formula & space group & functional & remark & calculated VBM–CBM gap [eV] \\
\hline
MoTi₃S₈ & P6̄m2, no. 187 & GFN1-xTB (tight binding) & doubtful: it relaxed to a cell whose proportions differ from the given one's by over 8% & 0.00 \\
Sc₄LuN₅ & I4/m, no. 87 & r2SCAN meta-GGA & - & 0.27 \\